1. Si-H cleavage by H2O(l) in SiH(SiH<sub>3</sub>)<sub>2</sub>-H (cluster model for Si), 4 further explicit waters, in pure water, associative path: r2SCAN-D4/SMD//B3LYP-D4 (remark: this method missed its lab check) Gibbs free energy of the reactant complex relative to the separated reactants at 25 °C 24.1 kJ mol⁻¹, relative Gibbs energy of the intermediate adduct (25 °C, separated reactants taken as zero) 105.2 kJ mol⁻¹, G<sub>TS2</sub> − ΣG(isolated reactants) at 25 °C (cleavage of the Si–H bond accompanied by 2 H transfers) 104.1 kJ mol⁻¹, G(product complex) − G(separated reactants) at 25 °C -30.4 kJ mol⁻¹
2. aqueous oxidation of the Ge-Ge bond of Ge(GeH3)(OH)2-GeH3 (a cluster model of germanium) by peracetic acid with HF, 3 further explicit waters, etchant at 1 mol/L, its parts already together, multistep oxidation: ωB97M-V/C-PCM//B3LYP-D4 (remark: this method missed its lab check) Gibbs free energy of the reactant complex relative to the separated reactants at 25 °C 11.7 kJ mol⁻¹, relative Gibbs energy of the intermediate adduct (25 °C, separated reactants taken as zero) 20.4 kJ mol⁻¹, G(product complex) − G(separated reactants) at 25 °C -366.1 kJ mol⁻¹
3. HF<sub>2</sub>⁻ attack on SiH(SiH<sub>3</sub>)<sub>2</sub>-H (a cluster representing silicon) with Si–H cleavage in water, no further explicit waters, etchant at 1 mol/L, associative path: PBE0-D3(BJ)/SMD//B3LYP-D4 (remark: this method missed its lab check; with so few waters the separated reactants lie too high, so the etchant seems too reactive) Gibbs free energy of the reactant complex relative to the separated reactants at 25 °C 29.8 kJ mol⁻¹, activation free energy from the separated reactants to the first transition state (Si–F bond formation) at 25 °C 83.4 kJ mol⁻¹, relative Gibbs energy of the intermediate adduct (25 °C, separated reactants taken as zero) 51.4 kJ mol⁻¹, Gibbs free energy ΔG at 25 °C of the second transition state, in which the Si–H bond breaks and hydrogen is transferred, referenced to infinitely separated reactants 66.4 kJ mol⁻¹, G(product complex) − G(separated reactants) at 25 °C -37.8 kJ mol⁻¹
4. Si-Si bond cleavage in Si(SiH<sub>3</sub>)<sub>2</sub>(OH)-SiH<sub>3</sub> (a cluster model of silicon) by HF<sub>2</sub>⁻ in aqueous solution, 6 further explicit waters, etchant at 1 mol/L, associative path: ωB97M-V/C-PCM//B3LYP-D4 (remark: this method missed its lab check) Gibbs free energy of the reactant complex relative to the separated reactants at 25 °C 17.2 kJ mol⁻¹, activation free energy from the separated reactants to the first transition state (Si–F bond formation) at 25 °C 61.6 kJ mol⁻¹, relative Gibbs energy of the intermediate adduct (25 °C, separated reactants taken as zero) 49.6 kJ mol⁻¹, relative Gibbs free energy of transition state 2 at 25 °C (Si–Si bond cleavage and H transfer, separated reactants taken as zero) 81.5 kJ mol⁻¹, G(product complex) − G(separated reactants) at 25 °C -86.9 kJ mol⁻¹
5. Si–Si bond-breaking reaction between liquid water and an edge SiH(OH)-Si unit of the H-saturated Si10 cage representing a silicon (100) facet, 3 further explicit waters, in pure water, direct path with no adduct: ωB97M-V/SMD//B3LYP-D4 (remark: this method missed its lab check) Gibbs free energy of the reactant complex relative to the separated reactants at 25 °C 12.3 kJ mol⁻¹, Gibbs energy of the first transition state relative to the separated reactants (Si-O forms, Si-Si breaks and 2 H transfers, 25 °C) 75.6 kJ/mol, Gibbs free energy of the intermediate (bond cleaved, new group on the central atom) relative to the separated reactants at 25 °C 70.0 kJ mol⁻¹, ΔG(TS2, 2 H transfers) vs. separated reactants at 25 °C 78.9 kJ mol⁻¹, G(product complex) − G(separated reactants) at 25 °C -66.2 kJ mol⁻¹
6. Sn-O bond-breaking reaction in wet etching of Sn silicate by aqueous HF (cluster model Sn(OH)<sub>3</sub>-OSi(OH)<sub>3</sub>), 3 further explicit waters, etchant at 1 mol/L, a path on which the metal first binds the new group: ωB97M-V/C-PCM//B3LYP-D4 (remark: this method missed its lab check; includes the metal's uptake of water; the metal may hold too few waters; forms with a further bridge, which can be much lower, were left out) Gibbs free energy of the reactant complex relative to the separated reactants at 25 °C -48.1 kJ mol⁻¹, Gibbs free energy of the first transition state (Sn-F bond formation and 2 H transfers) relative to the separated reactants at 25 °C -3.8 kJ mol⁻¹, free energy at 25 °C of the intermediate with the bond unbroken and a new non-aqua ligand on the metal centre, relative to the isolated reactants -46.7 kJ mol⁻¹, ΔG(isolated reactants → transition state 2) for cleavage of the Sn–O bond at 25 °C -27.1 kJ mol⁻¹, G(product complex) − G(separated reactants) at 25 °C -58.6 kJ mol⁻¹
7. aqueous Si(OH)<sub>3</sub>-H + HF<sub>2</sub>⁻ reaction (Si-H bond broken), 3 further explicit waters, etchant at 1 mol/L, associative path: ωB97M-V/C-PCM//B3LYP-D4 (remark: this method missed its lab check) Gibbs free energy of the reactant complex relative to the separated reactants at 25 °C 3.7 kJ mol⁻¹, ΔG at 25 °C from the separated reactants to the first transition state (Si–F bond formation with hydrogen transfer) 45.3 kJ mol⁻¹, relative Gibbs energy of the intermediate adduct (25 °C, separated reactants taken as zero) 18.4 kJ mol⁻¹, Gibbs free energy ΔG at 25 °C of the second transition state, in which the Si–H bond breaks and hydrogen is transferred, referenced to infinitely separated reactants 57.6 kJ mol⁻¹, G(product complex) − G(separated reactants) at 25 °C -92.7 kJ mol⁻¹
8. oxidation of the Si–Si bond in the silicon cluster model Si(SiH<sub>3</sub>)(OH)F–SiH<sub>3</sub> by aqueous peracetic acid, 3 further explicit waters, etchant at 1 mol/L, multistep oxidation: ωB97M-V/SMD//B3LYP-D4 (remark: this method missed its lab check) Gibbs free energy of the reactant complex relative to the separated reactants at 25 °C 17.4 kJ mol⁻¹, ΔG at 25 °C from the separated reactants to the first transition state (Si–O bond formation with hydrogen transfer) 45.7 kJ mol⁻¹, relative Gibbs energy of the intermediate adduct (25 °C, separated reactants taken as zero) 45.2 kJ mol⁻¹, ΔG(TS2) vs. separated reactants (Si–O forming, Si–Si and O–O breaking, 25 °C) 61.5 kJ mol⁻¹, G(product complex) − G(separated reactants) at 25 °C -536.1 kJ mol⁻¹
9. cleavage of the Ge–Si bond by HF in water for the Ge(GeH<sub>3</sub>)<sub>2</sub>(OH)-SiH<sub>3</sub> cluster model of SiGe, 3 further explicit waters, etchant at 1 mol/L, direct path with no adduct: r2SCAN-D4/SMD//B3LYP-D4 (remark: this method missed its lab check) Gibbs free energy of the reactant complex relative to the separated reactants at 25 °C 15.1 kJ mol⁻¹, ΔG‡ relative to separated reactants (Ge–F forming, Ge–Si breaking, 2 H transfers, 25 °C) 146.6 kJ mol⁻¹, G(product complex) − G(separated reactants) at 25 °C -3.6 kJ mol⁻¹
10. the aqueous oxidation of the Ge-Si bond of Ge(SiH3)2(OH)-SiH3 (a cluster model of SiGe) by HO2⁻, 3 further explicit waters, etchant at 1 mol/L, multistep oxidation: r2SCAN-D4/SMD//B3LYP-D4 (remark: this method missed its lab check) Gibbs free energy of the reactant complex relative to the separated reactants at 25 °C 0.5 kJ mol⁻¹, activation free energy from the separated reactants to the first transition state (Si–O bond formation) at 25 °C 21.3 kJ mol⁻¹, free energy of INT1 (bond still intact) relative to isolated reactants at 25 °C 0.6 kJ mol⁻¹, ΔG(isolated reactants → transition state 2) for cleavage of the Ge–Si bond at 25 °C 11.2 kJ mol⁻¹, Gibbs free energy of the second intermediate (bond cleaved, nothing in its place) relative to the separated reactants at 25 °C -2.4 kJ mol⁻¹, Gibbs energy of the third transition state relative to the separated reactants (Ge-O forms and O-O breaks, 25 °C) 3.4 kJ/mol
11. the aqueous oxidation of the Si-Si bond of SiF3-Si(SiH3)3 (a cluster model of silicon) by HO2⁻, 3 further explicit waters, etchant at 1 mol/L, multistep oxidation: r2SCAN-D4/SMD//B3LYP-D4 (remark: this method missed its lab check) Gibbs free energy of the reactant complex relative to the separated reactants at 25 °C 19.8 kJ mol⁻¹, relative Gibbs energy of the intermediate adduct (25 °C, separated reactants taken as zero) -63.0 kJ mol⁻¹, Gibbs energy of the second transition state relative to the separated reactants (2 Si-O bonds form, Si-Si breaks, O-O breaks and 2 H transfers, 25 °C) -67.8 kJ/mol, G(product complex) − G(separated reactants) at 25 °C -563.4 kJ mol⁻¹
12. HF-induced Si–O bond scission in Si(OSiH<sub>3</sub>)<sub>2</sub>(CH<sub>3</sub>)–OSiH<sub>3</sub> (low-k OSG cluster model) in water, 3 further explicit waters, etchant at 1 mol/L, associative path: ωB97M-V/C-PCM//B3LYP-D4 (remark: this method missed its lab check) Gibbs free energy of the reactant complex relative to the separated reactants at 25 °C 35.7 kJ mol⁻¹, Gibbs free energy of the first transition state (Si-F bond formation and 2 H transfers) relative to the separated reactants at 25 °C 84.5 kJ mol⁻¹, relative Gibbs energy of the intermediate adduct (25 °C, separated reactants taken as zero) 79.6 kJ mol⁻¹, G(product complex) − G(separated reactants) at 25 °C 30.8 kJ mol⁻¹
13. aqueous cleavage of the Si-O bond of Si(OH)-O at a bridgehead of the cage Si(OSiH2O)3SiH (a cluster model of SiO2) by water, 3 further explicit waters, in pure water, associative path: LC-ωPBE-D3(BJ)/SMD//B3LYP-D4 (remark: this method missed its lab check) Gibbs free energy of the reactant complex relative to the separated reactants at 25 °C 16.1 kJ mol⁻¹, activation free energy from the separated reactants to the first transition state (Si–O bond formation) at 25 °C 52.2 kJ mol⁻¹, relative Gibbs energy of the intermediate adduct (25 °C, separated reactants taken as zero) 47.7 kJ mol⁻¹, ΔG(separated reactants → TS2) for Si–O bond cleavage with 3 transfers of H at 25 °C 90.1 kJ mol⁻¹, G(product complex) − G(separated reactants) at 25 °C 18.3 kJ mol⁻¹
14. aqueous cleavage of the Si-O bond of Si(OH)2-O in the ring Si(OH)2O(SiH2O)3 (a cluster model of SiO2) by water (helped by H3PO4), 3 further explicit waters, etchant at 1 mol/L, associative path: ωB97M-V/C-PCM//B3LYP-D4 (remark: this method missed its lab check) Gibbs free energy of the reactant complex relative to the separated reactants at 25 °C 29.5 kJ mol⁻¹, Gibbs energy change from the separated reactants to the first intermediate (adduct) at 25 °C 105.3 kJ mol⁻¹, relative Gibbs energy of the adduct INT2 (25 °C, separated reactants as zero) 96.7 kJ mol⁻¹, Gibbs energy ΔG of the Si–O bond-breaking transition state TS3 at 25 °C referenced to infinitely separated reactants 98.9 kJ mol⁻¹, G(product complex) − G(separated reactants) at 25 °C 23.1 kJ mol⁻¹
15. the aqueous cleavage of the Si-Si bond of SiF-Si under the dimer of a nine-atom cage cut from Si(100) and capped with H (a cluster model of silicon) by water, 3 further explicit waters, in pure water, direct path with no adduct: PBE0-D3(BJ)/SMD//B3LYP-D4 (remark: this method missed its lab check) Gibbs free energy of the reactant complex relative to the separated reactants at 25 °C 22.6 kJ mol⁻¹, Gibbs free energy of the intermediate (bond cleaved, new group on the central atom) relative to the separated reactants at 25 °C 71.4 kJ mol⁻¹, ΔG(TS2, 2 H transfers) vs. separated reactants at 25 °C 68.1 kJ mol⁻¹, G(product complex) − G(separated reactants) at 25 °C -54.3 kJ mol⁻¹
16. cleavage of the In–O bond by HCl in water for the In(OH)F(H<sub>2</sub>O)-OIn(OH)<sub>2</sub>(H<sub>2</sub>O) cluster model of In<sub>2</sub>O<sub>3</sub>, 3 further explicit waters, etchant at 1 mol/L, its parts already together, a path on which the metal first binds the new group: ωB97M-V/C-PCM//B3LYP-D4 (remark: this method missed its lab check; includes the metal's uptake of water; the metal may hold too few waters; forms with a further bridge, which can be much lower, were left out) Gibbs free energy of the reactant complex relative to the separated reactants at 25 °C -118.8 kJ mol⁻¹, activation free energy from the separated reactants to the first transition state (In–Cl bond formation) at 25 °C -71.5 kJ mol⁻¹, free energy at 25 °C of the intermediate with the bond unbroken and a new non-aqua ligand on the metal centre, relative to the isolated reactants -145.0 kJ mol⁻¹, ΔG(isolated reactants → transition state 2) for cleavage of the In–O bond at 25 °C -95.7 kJ mol⁻¹, G(product complex) − G(separated reactants) at 25 °C -84.5 kJ mol⁻¹
17. the aqueous cleavage of the Ti-N bond of Ti(NH2)3-NHTi(NH2)3 (a cluster model of a nitrogen-rich nitride of Ti) by H3PO4, 3 further explicit waters, etchant at 1 mol/L, a path on which the metal first binds the new group: r2SCAN-D4/SMD//B3LYP-D4 (remark: this method missed its lab check; includes the metal's uptake of water; the metal may hold too few waters; forms with a further bridge, which can be much lower, were left out) Gibbs free energy of the reactant complex relative to the separated reactants at 25 °C -378.0 kJ mol⁻¹, free energy at 25 °C of the intermediate with the bond unbroken and a new non-aqua ligand on the metal centre, relative to the isolated reactants -446.8 kJ mol⁻¹, G(product complex) − G(separated reactants) at 25 °C -544.2 kJ mol⁻¹
18. Si(NHSiH<sub>3</sub>)<sub>3</sub>-NH<sub>2</sub> + H2O reaction in aqueous solution (Si–N cleavage, silicon nitride cluster model), 3 further explicit waters, in pure water, associative path: r2SCAN-D4/SMD//B3LYP-D4 (remark: this method missed its lab check) Gibbs free energy of the reactant complex relative to the separated reactants at 25 °C 13.1 kJ mol⁻¹, activation free energy from the separated reactants to the first transition state (Si–O bond formation) at 25 °C 76.0 kJ mol⁻¹, relative Gibbs energy of the intermediate adduct (25 °C, separated reactants taken as zero) -1.9 kJ mol⁻¹, G(product complex) − G(separated reactants) at 25 °C -47.9 kJ mol⁻¹
19. H<sub>2</sub>O<sub>2</sub>-mediated oxidation of the Si–Si bond of Si(SiH<sub>3</sub>)(SnH<sub>3</sub>)(OH)-SiH<sub>3</sub> (a molecular model of SiGeSn) in water, 3 further explicit waters, etchant at 1 mol/L, one-step oxidation: LC-ωPBE-D3(BJ)/SMD//B3LYP-D4 (remark: this method missed its lab check) Gibbs free energy of the reactant complex relative to the separated reactants at 25 °C 21.2 kJ mol⁻¹, Gibbs energy of the transition state relative to the separated reactants (2 Si-O bonds form, Si-Si breaks, O-O breaks and 4 H transfers, 25 °C) 167.2 kJ/mol, G(product complex) − G(separated reactants) at 25 °C -488.1 kJ mol⁻¹
20. the aqueous cleavage of the Si-Br bond of Si(SiH3)3-Br (a cluster model of silicon after a halogen's etch) by acid hydrolysis with H3O⁺, 3 further explicit waters, etchant at 1 mol/L, associative path: ωB97M-V/C-PCM//B3LYP-D4 (remark: this method missed its lab check; a structure keeps a stray imaginary mode; probably too high, as the hydronium must stay beside the bond) Gibbs free energy of the reactant complex relative to the separated reactants at 25 °C 38.1 kJ mol⁻¹
21. the aqueous cleavage of the Si-Si bond of SiH3-SiH3 (a cluster model of silicon) by water (helped by NH3), 3 further explicit waters, etchant at 1 mol/L, associative path: ωB97M-V/C-PCM//B3LYP-D4 (remark: this method missed its lab check) Gibbs free energy of the reactant complex relative to the separated reactants at 25 °C 35.6 kJ mol⁻¹, ΔG at 25 °C from the separated reactants to the first transition state (Si–O bond formation with hydrogen transfer) 77.2 kJ mol⁻¹, Gibbs energy change from the separated reactants to the first intermediate (adduct) at 25 °C 72.8 kJ mol⁻¹, ΔG(TS2, Si–Si cleavage) vs. separated reactants at 25 °C 83.6 kJ mol⁻¹, ΔG of the second intermediate vs. separated reactants (bond broken, new group bound to the center, 25 °C) 66.8 kJ mol⁻¹, free energy of the H-transfer transition state TS3 relative to the isolated reactants at 25 °C 66.1 kJ mol⁻¹
22. Si–O bond scission in Si(CH<sub>3</sub>)<sub>2</sub>(OH)–OSi(OH)<sub>3</sub> (low-k SiCOH cluster model) by HF together with H<sub>3</sub>O⁺ in water, 3 further explicit waters, etchant at 1 mol/L, its parts already together, direct path with no adduct: PBE0-D3(BJ)/SMD//B3LYP-D4 (remark: this method missed its lab check) Gibbs free energy of the reactant complex relative to the separated reactants at 25 °C 8.1 kJ mol⁻¹, ΔG‡ relative to separated reactants (Si–F forming, Si–O breaking, 3 H transfers, 25 °C) 79.9 kJ mol⁻¹, G(product complex) − G(separated reactants) at 25 °C 3.6 kJ mol⁻¹
23. Si-Ge bond oxidation in an aqueous medium with H<sub>2</sub>O<sub>2</sub> as the oxidizing agent (SiGe represented by a SiHF<sub>2</sub>-GeH<sub>3</sub> cluster), 3 further explicit waters, etchant at 1 mol/L, multistep oxidation: PBE0-D3(BJ)/SMD//B3LYP-D4 (remark: this method missed its lab check) Gibbs free energy of the reactant complex relative to the separated reactants at 25 °C 29.1 kJ mol⁻¹, ΔG at 25 °C from the separated reactants to the first transition state (Si–O bond formation with hydrogen transfer) 30.4 kJ mol⁻¹, relative Gibbs energy of the intermediate adduct (25 °C, separated reactants taken as zero) 29.0 kJ mol⁻¹, ΔG‡ of TS2 measured from the separated reactants at 25 °C (Ge–O formation with Si–Ge and O–O scission and H transfer) 47.5 kJ mol⁻¹, G(product complex) − G(separated reactants) at 25 °C -433.7 kJ mol⁻¹
24. cleavage of the Si–F bond by water, assisted by NH<sub>3</sub>, in the Si(SiH<sub>3</sub>)<sub>3</sub>–F cluster model of halogen-etched silicon in aqueous solution, 3 further explicit waters, etchant at 1 mol/L, associative path: ωB97M-V/C-PCM//B3LYP-D4 (remark: this method missed its lab check) Gibbs free energy of the reactant complex relative to the separated reactants at 25 °C 21.7 kJ mol⁻¹, ΔG at 25 °C from the separated reactants to the first transition state (Si–O bond formation with hydrogen transfer) 31.3 kJ mol⁻¹, relative Gibbs energy of the intermediate adduct (25 °C, separated reactants taken as zero) 24.5 kJ mol⁻¹, ΔG(isolated reactants → transition state 2) for cleavage of the Si–F bond at 25 °C 37.1 kJ mol⁻¹, G(product complex) − G(separated reactants) at 25 °C 5.5 kJ mol⁻¹